[HSE06 + Boltzmann transport with a constant mean free path] HfWSi (space group Pnma), structure optimized with r2SCAN, axes chosen so that c > a > b (remark: the same calculation in r2SCAN missed its lab check): 295 K Hall concentration (unsigned, from the mean Hall coefficient) = 6.97 ×10²² cm⁻³, Hall mobility at 295 K normalized to a 1 nm mean free path = 0.401 cm²/Vs
[r²SCAN + spin-orbit coupling + Boltzmann transport with a constant mean free path] Hf3Al3C5 (space group P63/mmc), r2SCAN structure (remark: the same calculation in r2SCAN missed its lab check; so anisotropic that a polycrystal's value can lie far from the mean; numerically unsure, as it hardly conducts in one direction): 295 K Hall concentration (unsigned, from the mean Hall coefficient) = 1.23 ×10²² cm⁻³
[PBEsol + Boltzmann transport with a constant mean free path] BaTl4 (space group C2/m), r²SCAN geometry, b < c < a setting (remark: the same calculation in r2SCAN missed its lab check): 295 K Hall concentration (unsigned, from the mean Hall coefficient) = 1.90 ×10²² cm⁻³, Hall mobility at 295 K normalized to a 1 nm mean free path = 1.24 cm²/Vs
[PBEsol + Boltzmann transport with a constant mean free path] Au2TiAl (space group Fm-3m), at the r2SCAN equilibrium geometry (remark: the same calculation in r2SCAN missed its lab check; the lattice has imaginary phonons at 295 K in one or more functionals): 295 K Hall concentration (unsigned, from the mean Hall coefficient) = 1.48 ×10²² cm⁻³, Hall mobility at 295 K normalized to a 1 nm mean free path = 3.42 cm²/Vs
[HSE06 + Boltzmann transport with a constant mean free path] Sr2Pb3 (space group P4/mbm), at the r2SCAN equilibrium geometry (remark: the same calculation in r2SCAN missed its lab check): 295 K Hall concentration (unsigned, from the mean Hall coefficient) = 1.48 ×10²² cm⁻³, Hall mobility at 295 K normalized to a 1 nm mean free path = 1.96 cm²/Vs
[r²SCAN + spin-orbit coupling + Boltzmann transport with a constant mean free path] Sc2Rh5GaB2 (space group P4/mbm), at the r2SCAN equilibrium geometry (remark: the same calculation in r2SCAN missed its lab check; so anisotropic that a polycrystal's value can lie far from the mean): 295 K Hall concentration (unsigned, from the mean Hall coefficient) = 0.474 ×10²² cm⁻³, Hall mobility at 295 K normalized to a 1 nm mean free path = 4.48 cm²/Vs
[r²SCAN + spin-orbit coupling + Boltzmann transport with a constant mean free path] Ba2Pd (space group Pnma), structure optimized with r2SCAN, axes chosen so that c > a > b (remark: the same calculation in r2SCAN missed its lab check; so anisotropic that a polycrystal's value can lie far from the mean): 295 K Hall concentration (unsigned, from the mean Hall coefficient) = 1.06 ×10²² cm⁻³, Hall mobility at 295 K normalized to a 1 nm mean free path = 1.72 cm²/Vs
[PBEsol + Boltzmann transport with a constant mean free path] YPdPb (space group P-62m), at the r2SCAN equilibrium geometry (remark: the same calculation in r2SCAN missed its lab check; so anisotropic that a polycrystal's value can lie far from the mean): 295 K Hall concentration (unsigned, from the mean Hall coefficient) = 0.759 ×10²² cm⁻³, Hall mobility at 295 K normalized to a 1 nm mean free path = 3.12 cm²/Vs
[HSE06 + Boltzmann transport with a constant mean free path] LaPd2As2 (space group I4/mmm), at the r2SCAN equilibrium geometry (remark: the same calculation in r2SCAN missed its lab check): 295 K Hall concentration (unsigned, from the mean Hall coefficient) = 1.62 ×10²² cm⁻³, Hall mobility at 295 K normalized to a 1 nm mean free path = 1.99 cm²/Vs
[HSE06 + Boltzmann transport with a constant mean free path] α-ZrPt, relaxed using the r2SCAN functional, a the shortest axis and b the longest (remark: the same calculation in r2SCAN missed its lab check; the lattice has imaginary phonons at 295 K in one or more functionals): 295 K Hall concentration (unsigned, from the mean Hall coefficient) = 1.67 ×10²² cm⁻³, Hall mobility at 295 K normalized to a 1 nm mean free path = 2.00 cm²/Vs
[PBEsol + Boltzmann transport with a constant mean free path] MgNi2Sn (space group Fm-3m), r2SCAN structure (remark: the same calculation in r2SCAN missed its lab check): 295 K Hall concentration (unsigned, from the mean Hall coefficient) = 10.3 ×10²² cm⁻³, Hall mobility at 295 K normalized to a 1 nm mean free path = 0.743 cm²/Vs
[LAK + Boltzmann transport with a constant mean free path] SrTl (space group Pm-3m), at the r2SCAN equilibrium geometry (remark: the same calculation in r2SCAN missed its lab check): 295 K Hall concentration (unsigned, from the mean Hall coefficient) = 9.41 ×10²² cm⁻³, Hall mobility at 295 K normalized to a 1 nm mean free path = 0.488 cm²/Vs
[r²SCAN + spin-orbit coupling + Boltzmann transport with a constant mean free path] CaPdAl (space group Pbcm), r2SCAN structure, axes c < a < b (remark: the same calculation in r2SCAN missed its lab check; so anisotropic that a polycrystal's value can lie far from the mean): 295 K Hall concentration (unsigned, from the mean Hall coefficient) = 1.13 ×10²² cm⁻³, Hall mobility at 295 K normalized to a 1 nm mean free path = 2.62 cm²/Vs
[PBEsol + Boltzmann transport with a constant mean free path] body-centered cubic Mg, at the r2SCAN equilibrium geometry (remark: the same calculation in r2SCAN missed its lab check; the lattice has imaginary phonons at 295 K in one or more functionals): 295 K Hall concentration (unsigned, from the mean Hall coefficient) = 9.92 ×10²² cm⁻³, Hall mobility at 295 K normalized to a 1 nm mean free path = 0.750 cm²/Vs
[r²SCAN + Boltzmann transport with a constant mean free path] LaRu3B2 (space group P6/mmm), at the r2SCAN equilibrium geometry (remark: this method missed its lab check; the bands' parts of the mean Hall coefficient nearly cancel, so unequal scattering could change even its sign): 295 K Hall concentration (unsigned, from the mean Hall coefficient) = 8.14 ×10²² cm⁻³, Hall mobility at 295 K normalized to a 1 nm mean free path = 0.722 cm²/Vs
[PBEsol + Boltzmann transport with a constant mean free path] ZrCuSiAs (space group P4/nmm), at the r2SCAN equilibrium geometry (remark: the same calculation in r2SCAN missed its lab check; so anisotropic that a polycrystal's value can lie far from the mean): 295 K Hall concentration (unsigned, from the mean Hall coefficient) = 0.898 ×10²² cm⁻³, Hall mobility at 295 K normalized to a 1 nm mean free path = 2.30 cm²/Vs
[r²SCAN + spin-orbit coupling + Boltzmann transport with a constant mean free path] Y3PbC (space group Pm-3m), at the r2SCAN equilibrium geometry (remark: the same calculation in r2SCAN missed its lab check): 295 K Hall concentration (unsigned, from the mean Hall coefficient) = 0.943 ×10²² cm⁻³, Hall mobility at 295 K normalized to a 1 nm mean free path = 3.04 cm²/Vs
[HSE06 + Boltzmann transport with a constant mean free path] antiperovskite Sc3InN (space group Pm-3m), at the r2SCAN equilibrium geometry (remark: the same calculation in r2SCAN missed its lab check): 295 K Hall concentration (unsigned, from the mean Hall coefficient) = 1.56 ×10²² cm⁻³, Hall mobility at 295 K normalized to a 1 nm mean free path = 2.01 cm²/Vs
[r²SCAN + Boltzmann transport with a constant mean free path] stannite-type Cu2HgSnTe4, at the r2SCAN equilibrium geometry (remark: this method missed its lab check; without dispersion, so weakly bound layers or chains may lie too far apart; its Fermi surface is small, so slight doping could change this greatly; it has a gap, or nearly one, in some functional, so may be no metal): 295 K Hall concentration (unsigned, from the mean Hall coefficient) = 0.0113 ×10²² cm⁻³, Hall mobility at 295 K normalized to a 1 nm mean free path = 6.08 cm²/Vs
[r²SCAN + spin-orbit coupling + Boltzmann transport with a constant mean free path] La2RhIn8 (space group P4/mmm), r2SCAN structure (remark: the same calculation in r2SCAN missed its lab check; so anisotropic that a polycrystal's value can lie far from the mean): 295 K Hall concentration (unsigned, from the mean Hall coefficient) = 1.56 ×10²² cm⁻³, Hall mobility at 295 K normalized to a 1 nm mean free path = 2.18 cm²/Vs
[PBEsol + Boltzmann transport with a constant mean free path] tetragonal Nb5Ge3, at the r2SCAN equilibrium geometry (remark: the same calculation in r2SCAN missed its lab check): 295 K Hall concentration (unsigned, from the mean Hall coefficient) = 1.33 ×10²² cm⁻³, Hall mobility at 295 K normalized to a 1 nm mean free path = 2.20 cm²/Vs
[PBEsol + Boltzmann transport with a constant mean free path] Chevrel phase LuMo6S8, at the r2SCAN equilibrium geometry (remark: the same calculation in r2SCAN missed its lab check; so anisotropic that a polycrystal's value can lie far from the mean): 295 K Hall concentration (unsigned, from the mean Hall coefficient) = 0.341 ×10²² cm⁻³, Hall mobility at 295 K normalized to a 1 nm mean free path = 3.91 cm²/Vs
[HSE06 + Boltzmann transport with a constant mean free path] TaRuTe4 (space group Pmn21), r2SCAN structure, axes a < b < c (remark: the same calculation in r2SCAN missed its lab check; without dispersion, so weakly bound layers or chains may lie too far apart; so anisotropic that a polycrystal's value can lie far from the mean): 295 K Hall concentration (unsigned, from the mean Hall coefficient) = 0.274 ×10²² cm⁻³
[HSE06 + Boltzmann transport with a constant mean free path] ScPt2Sn (space group Fm-3m), at the r2SCAN equilibrium geometry (remark: the same calculation in r2SCAN missed its lab check; the lattice has imaginary phonons at 295 K in one or more functionals): 295 K Hall concentration (unsigned, from the mean Hall coefficient) = 14.6 ×10²² cm⁻³, Hall mobility at 295 K normalized to a 1 nm mean free path = 0.385 cm²/Vs
[LAK + Boltzmann transport with a constant mean free path] Chevrel-phase AgMo6S8, at the r2SCAN equilibrium geometry (remark: the same calculation in r2SCAN missed its lab check): 295 K Hall concentration (unsigned, from the mean Hall coefficient) = 13.6 ×10²² cm⁻³, Hall mobility at 295 K normalized to a 1 nm mean free path = 0.135 cm²/Vs
[r²SCAN + Boltzmann transport with a constant mean free path] LaRu2Al2B (space group P4/mmm), r2SCAN structure (remark: this method missed its lab check): 295 K Hall concentration (unsigned, from the mean Hall coefficient) = 0.987 ×10²² cm⁻³, Hall mobility at 295 K normalized to a 1 nm mean free path = 2.63 cm²/Vs
[LAK + Boltzmann transport with a constant mean free path] Rh5Ge3 (space group Pbam), r2SCAN cell and atomic positions, with b > a > c (remark: the same calculation in r2SCAN missed its lab check): 295 K Hall concentration (unsigned, from the mean Hall coefficient) = 7.17 ×10²² cm⁻³, Hall mobility at 295 K normalized to a 1 nm mean free path = 0.438 cm²/Vs
[LAK + Boltzmann transport with a constant mean free path] K2Cu5Te5 (space group Cmcm), r2SCAN-relaxed structure, a < b < c (remark: the same calculation in r2SCAN missed its lab check; without dispersion, so weakly bound layers or chains may lie too far apart; may not be converged; so anisotropic that a polycrystal's value can lie far from the mean; numerically unsure, as it hardly conducts in one direction): 295 K Hall concentration (unsigned, from the mean Hall coefficient) = 0.0526 ×10²² cm⁻³
[HSE06 + Boltzmann transport with a constant mean free path] NiAs-type NbS (space group P63/mmc), r2SCAN structure (remark: the same calculation in r2SCAN missed its lab check; the lattice has imaginary phonons at 295 K in one or more functionals): 295 K Hall concentration (unsigned, from the mean Hall coefficient) = 4.11 ×10²² cm⁻³, Hall mobility at 295 K normalized to a 1 nm mean free path = 1.92 cm²/Vs
[PBEsol + Boltzmann transport with a constant mean free path] AuTl2 (space group I4/mcm), at the r2SCAN equilibrium geometry (remark: the same calculation in r2SCAN missed its lab check): 295 K Hall concentration (unsigned, from the mean Hall coefficient) = 2.42 ×10²² cm⁻³, Hall mobility at 295 K normalized to a 1 nm mean free path = 1.53 cm²/Vs
[r²SCAN + Boltzmann transport with a constant mean free path] La2Ru3Ge5 (space group Ibam), r2SCAN cell and atomic positions, with b > a > c (remark: this method missed its lab check; the bands' parts of the mean Hall coefficient nearly cancel, so unequal scattering could change even its sign; so anisotropic that a polycrystal's value can lie far from the mean): 295 K Hall concentration (unsigned, from the mean Hall coefficient) = 0.313 ×10²² cm⁻³, Hall mobility at 295 K normalized to a 1 nm mean free path = 2.61 cm²/Vs
[r²SCAN + spin-orbit coupling + Boltzmann transport with a constant mean free path] LaNiGa2 (space group Cmmm), r2SCAN structure, axes a < c < b (remark: the same calculation in r2SCAN missed its lab check; so anisotropic that a polycrystal's value can lie far from the mean): 295 K Hall concentration (unsigned, from the mean Hall coefficient) = 7.13 ×10²² cm⁻³, Hall mobility at 295 K normalized to a 1 nm mean free path = 0.615 cm²/Vs